Relaxed structures from a DFT study of these cases:
- F in place of one Al atom in the top plane of the Al-terminated NiAl(100) surface
- F in place of one Al atom 2.9 Å below the Al-terminated NiAl(100) surface
- F in place of one Al atom 5.7 Å below the Al-terminated NiAl(100) surface

They can include metastable forms, forms that only their symmetry keeps from distorting, and reference structures, such as a clean host or a free molecule. Many lattices were held, and may come from another functional. Learned potentials proposed many of the starting structures, and made any amorphous part.

A slab (39 Al, 1 F and 32 Ni atoms), relaxed in rev-vdW-DF2 with the first 24 atoms held:
72
Lattice="8.1419 0 0 0 8.1419 0 0 0 25" pbc="T T F"
Al 2.035 0 5.5
Al 6.106 0 5.5
Al 0 2.035 5.5
Al 4.071 2.035 5.5
Al 2.035 4.071 5.5
Al 6.106 4.071 5.5
Al 0 6.106 5.5
Al 4.071 6.106 5.5
Ni 0 0 6.939
Ni 4.071 0 6.939
Ni 2.035 2.035 6.939
Ni 6.106 2.035 6.939
Ni 0 4.071 6.939
Ni 4.071 4.071 6.939
Ni 2.035 6.106 6.939
Ni 6.106 6.106 6.939
Al 2.035 0 8.379
Al 6.106 0 8.379
Al 0 2.035 8.379
Al 4.071 2.035 8.379
Al 2.035 4.071 8.379
Al 6.106 4.071 8.379
Al 0 6.106 8.379
Al 4.071 6.106 8.379
Ni 2.025 2.036 9.842
Ni 6.117 2.036 9.842
Ni 0 4.074 9.832
Ni 4.071 4.081 9.842
Ni 2.033 6.106 9.832
Ni 6.109 6.106 9.832
Ni 0 8.139 9.832
Ni 4.071 8.131 9.842
Al 4.071 2.036 11.237
Al 0 2.037 11.268
Al 2.022 4.083 11.265
Al 6.12 4.083 11.266
Al 0 6.107 11.266
Al 4.071 6.107 11.268
Al 2.023 8.129 11.265
Al 6.119 8.13 11.265
Ni 4.071 0.007 12.649
Ni 2.042 2.035 12.649
Ni 6.099 2.036 12.649
Ni 4.071 4.064 12.649
Ni 0 4.118 12.738
Ni 1.99 6.106 12.735
Ni 6.152 6.107 12.735
Ni 0 8.099 12.732
Al 2.035 0 14.13
Al 6.106 0.001 14.131
Al 0 2.034 14.078
Al 4.071 2.037 14.094
Al 2.036 4.071 14.131
Al 6.107 4.072 14.132
Al 4.071 6.108 14.078
Al 0 6.108 14.328
Ni 4.07 0.031 15.564
Ni -0.001 0.239 15.605
Ni 2.063 2.036 15.563
Ni 6.079 2.037 15.562
Ni 0.001 3.816 15.616
Ni 4.072 4.048 15.561
Ni 2.281 6.11 15.609
Ni 5.858 6.112 15.612
F 8.136 6.076 16.27
Al 2.053 0.02 16.958
Al 6.087 0.022 16.96
Al 4.071 2.036 16.961
Al 2.06 4.05 16.961
Al 6.083 4.051 16.962
Al 0 2.027 17.141
Al 4.069 6.11 17.141

A slab (39 Al, 1 F and 32 Ni atoms), relaxed in rev-vdW-DF2 with the first 24 atoms held:
72
Lattice="8.1419 0 0 0 8.1419 0 0 0 25" pbc="T T F"
Al 2.035 0 5.5
Al 6.106 0 5.5
Al 0 2.035 5.5
Al 4.071 2.035 5.5
Al 2.035 4.071 5.5
Al 6.106 4.071 5.5
Al 0 6.106 5.5
Al 4.071 6.106 5.5
Ni 0 0 6.939
Ni 4.071 0 6.939
Ni 2.035 2.035 6.939
Ni 6.106 2.035 6.939
Ni 0 4.071 6.939
Ni 4.071 4.071 6.939
Ni 2.035 6.106 6.939
Ni 6.106 6.106 6.939
Al 2.035 0 8.379
Al 6.106 0 8.379
Al 0 2.035 8.379
Al 4.071 2.035 8.379
Al 2.035 4.071 8.379
Al 6.106 4.071 8.379
Al 0 6.106 8.379
Al 4.071 6.106 8.379
Ni 2.033 2.035 9.844
Ni 6.113 2.032 9.834
Ni 4.071 4.074 9.844
Ni 8.138 4.076 9.838
Ni 2.03 6.11 9.838
Ni 6.108 6.107 9.832
Ni 4.074 8.136 9.834
Ni 8.141 8.14 9.832
Al 2.033 0 11.266
Al 0.002 2.036 11.268
Al 4.077 2.029 11.258
Al 2.028 4.078 11.264
Al 6.106 4.073 11.266
Al 4.07 6.105 11.268
Al 8.133 6.114 11.276
Al 6.115 8.133 11.268
Ni 0.001 0.003 12.723
Ni 2.044 2.036 12.672
Ni 6.113 2.025 12.678
Ni 4.07 4.062 12.672
Ni 8.127 4.084 12.692
Ni 2.021 6.121 12.692
Ni 6.102 6.104 12.724
Ni 4.08 8.136 12.678
Al 2.059 0.007 14.144
Al 4.1 2.006 14.133
Al 8.136 2.051 14.147
Al 6.1 4.045 14.144
Al 2.017 4.089 14.114
Al 4.052 6.111 14.146
Al 8.126 6.121 14.217
Al 6.107 8.141 14.161
Ni 2.064 2.071 15.547
Ni 4.034 4.041 15.548
Ni 0.004 0.036 15.624
Ni 8.122 4.092 15.613
Ni 2.012 6.126 15.613
Ni 6.068 6.1 15.622
Ni 6.138 1.962 15.728
Ni 4.142 8.109 15.725
Al 4.053 2.05 16.946
Al 2.022 0.005 16.953
Al 0.072 2.075 16.972
Al 1.998 4.107 16.953
Al 6.101 4.083 16.953
Al 4.029 6.034 16.97
Al 6.213 8.031 17.112
F 6.239 7.991 18.807

A slab (39 Al, 1 F and 32 Ni atoms), relaxed in rev-vdW-DF2 with the first 24 atoms held:
72
Lattice="8.1419 0 0 0 8.1419 0 0 0 25" pbc="T T F"
Al 2.035 0 5.5
Al 6.106 0 5.5
Al 0 2.035 5.5
Al 4.071 2.035 5.5
Al 2.035 4.071 5.5
Al 6.106 4.071 5.5
Al 0 6.106 5.5
Al 4.071 6.106 5.5
Ni 0 0 6.939
Ni 4.071 0 6.939
Ni 2.035 2.035 6.939
Ni 6.106 2.035 6.939
Ni 0 4.071 6.939
Ni 4.071 4.071 6.939
Ni 2.035 6.106 6.939
Ni 6.106 6.106 6.939
Al 2.035 0 8.379
Al 6.106 0 8.379
Al 0 2.035 8.379
Al 4.071 2.035 8.379
Al 2.035 4.071 8.379
Al 6.106 4.071 8.379
Al 0 6.106 8.379
Al 4.071 6.106 8.379
Ni 0 0.022 9.834
Ni 2.044 2.023 9.83
Ni 6.129 2.037 9.834
Ni 4.056 4.07 9.835
Ni 8.13 4.079 9.83
Ni 2.034 6.091 9.835
Ni 6.09 6.121 9.844
Ni 4.084 8.127 9.845
Al 4.124 2.025 11.242
Al 8.13 6.16 11.243
Al 6.122 0.017 11.293
Al 0.014 2.049 11.318
Al 2.017 4.052 11.281
Al 6.067 4.077 11.262
Al 4.054 6.091 11.284
Al 2.039 8.102 11.262
Ni 2.189 1.944 12.557
Ni 8.05 4.225 12.557
Ni 0.028 0 12.703
Ni 6.106 2.066 12.703
Ni 4.025 4.047 12.717
Ni 2.01 6.061 12.717
Ni 6.078 6.115 12.696
Ni 4.078 8.115 12.696
Al 4.078 2.023 14.144
Al 4.064 6.101 14.148
Al 8.126 6.115 14.145
Al 2.01 0.07 14.221
Al 6.16 0.056 14.167
F 0.673 2.713 14.234
Al 6.175 4.049 14.222
Al 2.02 4.057 14.236
Ni 4.114 4.103 15.62
Ni 6.031 6.138 15.63
Ni 2.065 6.152 15.619
Ni 4.099 8.069 15.628
Ni 5.923 1.983 15.697
Ni 8.087 7.961 15.698
Al 0.155 2.195 15.993
Ni 2.603 2.01 16.051
Ni 8.113 4.643 16.055
Al 2.045 4.083 17.019
Al 2.025 0.019 17.051
Al 6.122 4.063 17.051
Al 4.057 6.097 17.053
Al 6.099 8.139 17.081
Al 4.335 2.043 17.508
Al 0.004 6.377 17.514

A slab (39 Al, 1 F and 32 Ni atoms), relaxed in rev-vdW-DF2 with the first 24 atoms held:
72
Lattice="8.1419 0 0 0 8.1419 0 0 0 25" pbc="T T F"
Al 2.035 0 5.5
Al 6.106 0 5.5
Al 0 2.035 5.5
Al 4.071 2.035 5.5
Al 2.035 4.071 5.5
Al 6.106 4.071 5.5
Al 0 6.106 5.5
Al 4.071 6.106 5.5
Ni 0 0 6.939
Ni 4.071 0 6.939
Ni 2.035 2.035 6.939
Ni 6.106 2.035 6.939
Ni 0 4.071 6.939
Ni 4.071 4.071 6.939
Ni 2.035 6.106 6.939
Ni 6.106 6.106 6.939
Al 2.035 0 8.379
Al 6.106 0 8.379
Al 0 2.035 8.379
Al 4.071 2.035 8.379
Al 2.035 4.071 8.379
Al 6.106 4.071 8.379
Al 0 6.106 8.379
Al 4.071 6.106 8.379
Ni 4.093 0 9.838
Ni 2.015 2.029 9.83
Ni 6.099 2.058 9.834
Ni 8.136 4.05 9.829
Ni 4.046 4.089 9.843
Ni 2.053 6.082 9.843
Ni 6.106 6.129 9.838
Ni 0.022 8.134 9.834
Al 4.014 2.05 11.241
Al 0.014 6.05 11.241
Al 6.139 0.033 11.271
Al 8.135 2.027 11.317
Al 2 4.035 11.3
Al 6.084 4.129 11.258
Al 4.087 6.123 11.293
Al 2.093 8.119 11.26
Ni 5.936 2.167 12.554
Ni 0.129 7.97 12.555
Ni 4.137 0.031 12.721
Ni 2.055 1.975 12.709
Ni 4.019 4.102 12.71
Ni 8.08 4.09 12.706
Ni 2.064 6.054 12.711
Ni 6.135 6.173 12.719
Al 6.177 0.069 14.146
F 7.508 1.409 14.11
Al 4.089 2.069 14.171
Al 1.895 3.933 14.202
Al 6.047 4.092 14.216
Al 0.03 6.119 14.171
Al 4.063 6.103 14.188
Al 2.052 8.084 14.217
Ni 4.225 0.024 15.603
Ni 6.122 6.261 15.605
Ni 2.27 1.838 15.72
Ni 3.917 4.101 15.69
Ni 7.934 4.303 15.729
Ni 2.057 5.951 15.69
Al 8.077 1.968 15.844
Ni 5.717 2.303 16.018
Ni 0.252 7.745 16.012
Al 6.266 0.166 16.94
Al 1.861 3.897 16.971
Al 4.101 6.146 17.016
Al 5.985 4.273 17.178
Al 2.224 8.029 17.166
Al 3.931 2.044 17.406
Al 0.013 5.967 17.413

A slab (39 Al, 1 F and 32 Ni atoms), relaxed in rev-vdW-DF2 with the first 24 atoms held:
72
Lattice="8.1419 0 0 0 8.1419 0 0 0 25" pbc="T T F"
Al 2.035 0 5.5
Al 6.106 0 5.5
Al 0 2.035 5.5
Al 4.071 2.035 5.5
Al 2.035 4.071 5.5
Al 6.106 4.071 5.5
Al 0 6.106 5.5
Al 4.071 6.106 5.5
Ni 0 0 6.939
Ni 4.071 0 6.939
Ni 2.035 2.035 6.939
Ni 6.106 2.035 6.939
Ni 0 4.071 6.939
Ni 4.071 4.071 6.939
Ni 2.035 6.106 6.939
Ni 6.106 6.106 6.939
Al 2.035 0 8.379
Al 6.106 0 8.379
Al 0 2.035 8.379
Al 4.071 2.035 8.379
Al 2.035 4.071 8.379
Al 6.106 4.071 8.379
Al 0 6.106 8.379
Al 4.071 6.106 8.379
Ni 6.019 2.145 9.724
Ni 0.11 8.055 9.723
Ni 4.094 0.016 9.839
Ni 6.123 6.13 9.839
Ni 2.003 2.01 9.865
Ni 8.116 4.039 9.865
Ni 4.051 4.087 9.859
Ni 2.052 6.086 9.859
F 6.861 0.751 11.31
Al 0.011 2.047 11.298
Al 4.073 2.031 11.289
Al 2.028 4.063 11.286
Al 6.083 4.109 11.288
Al 8.139 6.108 11.289
Al 4.13 6.163 11.285
Al 2.073 8.118 11.288
Ni 4.121 0.03 12.728
Ni 1.996 1.995 12.715
Ni 8.103 4.032 12.716
Ni 4.037 4.099 12.716
Ni 2.065 6.072 12.716
Ni 6.138 6.157 12.728
Ni 5.994 2.203 12.89
Ni 0.167 8.03 12.89
Al 6.139 0.035 14.163
Al 8.126 2.021 14.199
Al 4.017 2.062 14.207
Al 2.016 4.049 14.181
Al 6.08 4.156 14.205
Al 0.03 6.055 14.207
Al 4.098 6.131 14.179
Al 2.119 8.114 14.205
Ni 4.129 0.031 15.69
Ni 2.001 2 15.702
Ni 6.062 2.1 15.672
Ni 8.111 4.04 15.702
Ni 4.032 4.113 15.704
Ni 2.082 6.063 15.704
Ni 6.142 6.169 15.688
Ni 0.061 8.101 15.672
Al 6.156 0.054 17.056
Al 8.104 2.002 17.057
Al 4.052 2.06 17.061
Al 2.005 4.036 17.063
Al 6.08 4.118 17.055
Al 0.028 6.09 17.061
Al 4.115 6.147 17.069
Al 2.078 8.111 17.055

A slab (39 Al, 1 F and 32 Ni atoms), relaxed in rev-vdW-DF2 with the first 24 atoms held:
72
Lattice="8.1419 0 0 0 8.1419 0 0 0 25" pbc="T T F"
Al 2.035 0 5.5
Al 6.106 0 5.5
Al 0 2.035 5.5
Al 4.071 2.035 5.5
Al 2.035 4.071 5.5
Al 6.106 4.071 5.5
Al 0 6.106 5.5
Al 4.071 6.106 5.5
Ni 0 0 6.939
Ni 4.071 0 6.939
Ni 2.035 2.035 6.939
Ni 6.106 2.035 6.939
Ni 0 4.071 6.939
Ni 4.071 4.071 6.939
Ni 2.035 6.106 6.939
Ni 6.106 6.106 6.939
Al 2.035 0 8.379
Al 6.106 0 8.379
Al 0 2.035 8.379
Al 4.071 2.035 8.379
Al 2.035 4.071 8.379
Al 6.106 4.071 8.379
Al 0 6.106 8.379
Al 4.071 6.106 8.379
Ni 4.081 0 9.825
Ni 8.131 0 9.825
Ni 2.036 2.04 9.819
Ni 6.107 2.025 9.825
Ni 0.005 4.071 9.819
Ni 4.066 4.071 9.819
Ni 2.035 6.102 9.819
Ni 6.107 6.117 9.825
Al 2.036 0 11.206
Al 2.035 4.071 11.246
Al 6.107 4.071 11.206
Al 4.092 2.015 11.251
Al 8.122 2.014 11.252
Al 4.092 6.127 11.252
Al 8.122 6.127 11.252
F 6.106 0.001 12.313
Ni 0.205 0 12.716
Ni 3.866 0 12.715
Ni 2.036 2.057 12.668
Ni 6.107 2.24 12.715
Ni 0.022 4.071 12.668
Ni 4.05 4.071 12.668
Ni 6.107 5.902 12.715
Ni 2.036 6.085 12.668
Al 0.026 2.059 14.142
Al 4.046 2.06 14.141
Al 0.025 6.083 14.142
Al 4.046 6.082 14.142
Al 2.036 0 14.187
Al 6.108 -0.001 14.151
Al 2.036 4.071 14.159
Al 6.106 4.071 14.186
Ni 4.095 0 15.557
Ni 8.121 0 15.56
Ni 6.107 2.012 15.556
Ni 6.106 6.128 15.558
Ni 2.036 2.039 15.709
Ni 0.002 4.071 15.706
Ni 4.068 4.071 15.708
Ni 2.035 6.105 15.709
Al 2.037 0.001 17.012
Al 6.107 0.001 17.049
Al 4.111 1.997 17.01
Al 8.103 1.998 17.01
Al 2.035 4.072 17.027
Al 6.106 4.069 17.011
Al 4.11 6.145 17.01
Al 8.102 6.144 17.01
